lithium sodalite (Al3Li4Si3O12Cl) by DFT-r2SCAN → centre of the most intense infrared absorption band 941 cm-1, IIR of the strongest band 4932 km/mol, total IR intensity 13564 km/mol, highest LO frequency of the IR-active modes 1051 cm-1
Zn2Sn3O8 [C2/m] by DFT-r2SCAN → centre of the most intense infrared absorption band 404 cm-1, IIR of the strongest band 1527 km/mol, total IR intensity 7762 km/mol, highest LO frequency of the IR-active modes 669 cm-1